Simulation summary

| formula | space group | theory | E_inv (PBE, < 0 if inverted) [eV] |
|---|---|---|---|
| Sr₂HgSn | Fm3̄m | PBE with spin-orbit coupling | -0.04 |
| 1T-HfTe₂ | - | PBE with spin-orbit coupling | 0.05 |